Task: estimate the DFT-HSE06 result for AlMgNi2 (Fm-3m).
Answer: average volume per atom 12.6 A^3/atom